DFT results

When wurtz-stannite AgCd2GaSe4 is calculated with r2SCAN+rVV10 shifted to the HSE06 gap, the index of refraction along a at a wavelength of 589 nm is 2.77, the refractive index for 589 nm light polarised parallel to the b-axis is 2.73 and the n (E ∥ c, λ = 589 nm) is 2.80.
When orthorhombic RbKZnPb (Amm2) is calculated with r2SCAN shifted to the HSE06 gap with spin–orbit coupling, the index of refraction along a at a wavelength of 589 nm is 3.79, the refractive index for 589 nm light polarised parallel to the b-axis is 2.54 and the n (E ∥ c, λ = 589 nm) is 4.46.
We ran r2SCAN+rVV10 shifted to the HSE06 gap on triclinic C14H38N8NiO12 (P-1) and found that its n (λ = 589 nm, E at 17° to a) is 1.53, its n (λ = 589 nm, E at 42° to c) is 1.71 and its n (λ = 589 nm, E at 48° to c) is 1.78.
When monoclinic La2ONAt (C2/m) is calculated with r2SCAN+rVV10 shifted to the HSE06 gap, the n (λ = 589 nm, E at 28° to c) is 2.37, the n (λ = 589 nm, E at 56° to a) is 2.45 and the refractive index for 589 nm light polarised parallel to the b-axis is 2.56.